DFT results

| Formula | Symmetry | System | Theory | Remark | Compressive Cauchy stress at a compressive strain of 14% [GPa] | Compressive Cauchy stress at a compressive strain of 16% [GPa] | Compressive Cauchy stress at a compressive strain of 18% [GPa] | Compressive Cauchy stress at a compressive strain of 20% [GPa] | Compressive Cauchy stress at a compressive strain of 20.8% [GPa] | Compressive Cauchy stress at a compressive strain of 22% [GPa] |
|---|---|---|---|---|---|---|---|---|---|---|
| SiC | F-43m, cubic | compressed along the [110] axis, cell otherwise free to relax | DFT-r2SCAN | past the first instability in r2SCAN | 100.4 | 118.0 | 135.2 | 142.2 | 142.0 | 141.6 |